Computed values

We ran hybrid DFT (HSE06) on La₄Pt₂ThTe₈ in I-4, tetragonal and found that its theoretical least direct gap is 1.07 eV.

When a neutral Fe vacancy in MnFeSi in Pnma (Fe-rich) is calculated with DFT (r2SCAN), the defect formation energy is 1.5 eV.

When the (010) surface of Al4SiC4 in Pnnm is calculated with DFT (r2SCAN) (remark: may be polar), the surface energy is 2.1 J/m2.

We ran DFT (r2SCAN) on Zr₂Mo₃C₅(20-23) surface in P-6m2, hexagonal and found that its surface energy is 2.7 J/m2.